Formula; Space group; Theory; Result
monoclinic EuAl2Cl8; P2/c; r2SCAN+rVV10; "chlorine 3p occupation number per atom 5.4; barycentre of the filled part of the Cl 3p band referenced to the valence band edge E_v -5.31 eV"
tetragonal MgZrZn2; P4/mmm; DFT-r2SCAN; "zirconium 4d occupation number per atom 3.9; E_F-referenced center of mass of the occupied Zr 4d partial DOS -1.67 eV; zinc 3d occupation number per atom 9.9; E_F-referenced center of mass of the occupied Zn 3d partial DOS -7.28 eV"
tetragonal Sr2Ag4BiSb3; P-4m2; r2SCAN+rVV10; "antimony 5s occupation number per atom 1.8; E_F-referenced center of mass of the occupied Sb 5s partial DOS -9.53 eV; antimony 5p occupation number per atom 4.2; E_F-referenced center of mass of the occupied Sb 5p partial DOS -2.80 eV"
Au2Sn2Bi; P4/mbm; DFT-r2SCAN; "gold 5d occupation number per atom 9.6; E_F-referenced center of mass of the occupied Au 5d partial DOS -4.81 eV; tin 5s occupation number per atom 1.8; E_F-referenced center of mass of the occupied Sn 5s partial DOS -6.64 eV; tin 5p occupation number per atom 2.4; E_F-referenced center of mass of the occupied Sn 5p partial DOS -3.60 eV"
monoclinic La6Au2PN; P2_1/c; r2SCAN+rVV10; "phosphorus 3p occupation number per atom 3.7; E_F-referenced center of mass of the occupied P 3p partial DOS -2.56 eV; nitrogen 2p occupation number per atom 3.9; E_F-referenced center of mass of the occupied N 2p partial DOS -3.03 eV"
trigonal RbTlPaBr6; P-31c; r2SCAN+rVV10; "protactinium 5f occupation number per atom 1.8; barycentre of the filled part of the Pa 5f band referenced to the valence band edge E_v -1.27 eV; bromine 4p occupation number per atom 5.3; barycentre of the filled part of the Br 4p band referenced to the valence band edge E_v -3.34 eV"
monoclinic calcium aluminum silicon nitride; P2_1; DFT-r2SCAN; "aluminum 3p occupation number per atom 0.9; barycentre of the filled part of the Al 3p band referenced to the valence band edge E_v -3.47 eV; silicon 3p occupation number per atom 1.1; barycentre of the filled part of the Si 3p band referenced to the valence band edge E_v -4.32 eV; nitrogen 2p occupation number per atom 4.7; barycentre of the filled part of the N 2p band referenced to the valence band edge E_v -2.60 eV"
Zn2MnWN4; I-42m; DFT-r2SCAN; "zinc 3d occupation number per atom 9.9; barycentre of the filled part of the Zn 3d band referenced to the valence band edge E_v -6.83 eV; manganese 3d occupation number per atom 5.2; barycentre of the filled part of the Mn 3d band referenced to the valence band edge E_v -2.71 eV; tungsten 5d occupation number per atom 3.6; barycentre of the filled part of the W 5d band referenced to the valence band edge E_v -5.08 eV"
orthorhombic Y2Au4Ga5; Fmmm; DFT-r2SCAN; "gallium 4p occupation number per atom 2.3; E_F-referenced center of mass of the occupied Ga 4p partial DOS -4.12 eV"
tetragonal La2AuO4; I4/mmm; DFT-r2SCAN; "oxygen 2p occupation number per atom 4.8; E_F-referenced center of mass of the occupied O 2p partial DOS -3.21 eV"
monoclinic C18H18O2S2; P2_1/c; r2SCAN+rVV10; "sulfur 3p occupation number per atom 4.0; barycentre of the filled part of the S 3p band referenced to the valence band edge E_v -2.17 eV"
triclinic GdS2Br2; P-1; r2SCAN+rVV10; "gadolinium 5d occupation number per atom 1.8; gadolinium 4f occupation number per atom 7.1; barycentre of the filled part of the Gd 4f band referenced to the valence band edge E_v -4.07 eV; sulfur 3p occupation number per atom 4.1; bromine 4p occupation number per atom 5.4; barycentre of the filled part of the Br 4p band referenced to the valence band edge E_v -1.82 eV"
tetragonal Au2AgIn; I4/mmm; DFT-r2SCAN; "indium 5p occupation number per atom 2.5; E_F-referenced center of mass of the occupied In 5p partial DOS -3.89 eV"
monoclinic Be2(BO3)(OH)·H2O; Cc; r2SCAN+rVV10; "hydrogen 1s occupation number per atom 0.4; barycentre of the filled part of the H 1s band referenced to the valence band edge E_v -5.72 eV; boron 2p occupation number per atom 1.1; barycentre of the filled part of the B 2p band referenced to the valence band edge E_v -4.39 eV; oxygen 2p occupation number per atom 5.0; barycentre of the filled part of the O 2p band referenced to the valence band edge E_v -2.92 eV"
C7H5CuN3O2; Pnma; r2SCAN+rVV10; "nitrogen 2p occupation number per atom 3.2; barycentre of the filled part of the N 2p band referenced to the valence band edge E_v -5.12 eV; hydrogen 1s occupation number per atom 0.7; barycentre of the filled part of the H 1s band referenced to the valence band edge E_v -5.79 eV"
monoclinic Sc8MgC5; C2/m; DFT-r2SCAN; "scandium 3d occupation number per atom 1.7; carbon 2p occupation number per atom 3.5; E_F-referenced center of mass of the occupied C 2p partial DOS -2.20 eV"